Simulation summary

Task: estimate the a relaxation time of 10 fs in r2SCAN result for CsSn (C2/c, No. 15) (temperature: 300, doping: 20).
Answer: power factor S²σ at optimal electron doping at 300 K for a relaxation time of 10 fs 11.5 μW/(cm K²) and peak thermoelectric power factor (PF) for holes at 300 K with a constant relaxation time of 10 fs 5.8 μW/(cm K²)

Task: estimate the a relaxation time of 10 fs in r2SCAN with spin-orbit coupling result for LiCaBi (P-62m) (temperature: 300, doping: 20).
Answer: power factor S²σ at optimal electron doping at 300 K for a relaxation time of 10 fs 3.9 μW/(cm K²) and peak thermoelectric power factor (PF) for holes at 300 K with a constant relaxation time of 10 fs 3.8 μW/(cm K²)